Task: estimate the r²SCAN+rVV10 with HSE06 band edges result for the tetragonal GeO2(110)/cubic CdS(110) heterointerface.
Answer: Ev(GeO2) - Ev(CdS) -2.24 eV and Ec(GeO2) - Ec(CdS) -0.596 eV

Task: estimate the r²SCAN+rVV10 result for ε-GaSe(0001) with a PtIn2(111) overlayer.
Answer: minimum interfacial distance 3.11 Å and dipole potential step across the interface 0.0651 eV

Q: What does r²SCAN+rVV10 give for Sr2Nb2O7(010) with a MoO3(100) overlayer?
A: The work of separation per unit area is 0.324 J/m2, the minimum interfacial distance is 2.67 Å and the dipole potential step across the interface is -0.262 eV.

Task: estimate the r²SCAN+rVV10 result for AlO2H(100) with a MgF2(101) overlayer.
Answer: work of separation per unit area 1.78 J/m2, minimum interfacial distance 1.99 Å and dipole potential step across the interface 0.0429 eV

Q: What does r2SCAN give for V3MgO4 [P-4m2, tetragonal]?
A: The shear modulus of elasticity is 97 GPa and the E is 248 GPa.

Task: estimate the r2SCAN result for CoThC2 [Amm2, orthorhombic].
Answer: net magnetic moment μ 0.00 μB per atom

Q: What does r2SCAN give for the a-TaTbO4/4H-SiC insulator-semiconductor interface (remark: a learned potential made the glass)?
A: The ρ (insulator) is 7.81 g/cm^3 and the optical permittivity of the dielectric is 3.91.

Q: What does r²SCAN+rVV10 give for Fd-3m YRh2(110) on F-43m ZnS(110) (remark: this method failed a lab check: work of separation)?
A: The work of separation per unit area is 1.86 J/m2.

Q: What does HSE06 give for Hg7CdGa16O32 [P-43m]?
A: The theoretical fundamental gap including spin–orbit effects is 2.28 eV.

Q: What does HSE06 with spin-orbit coupling where it matters, over all directions give for ordered ZnSn0.5Ge0.5N2 [Pmn2_1, orthorhombic]?
A: The electron band mass is 0.18 m₀.

Task: estimate the r²SCAN+rVV10 with HSE06 band edges result for a vertical HfS2/WTe2 heterostructure of monolayers (remark: unreliable, as it has next to no gap; this method failed a lab check: barrier for holes).
Answer: Ev(WTe2) - Ev(HfS2) 2.01 eV

Q: What does r²SCAN+rVV10 give for BaSrTi2O6(110) [perovskite (100)] with a La4Ti3O12(10-14) overlayer?
A: The work of separation per unit area is 1.69 J/m2, the minimum interfacial distance is 1.84 Å and the dipole potential step across the interface is -1.32 eV.